Calculated properties

Co₂HfZr₂S₈ [C2/m] by PBEsol → average distance from the Co site to its 5 nearest neighbors 2.266 angstrom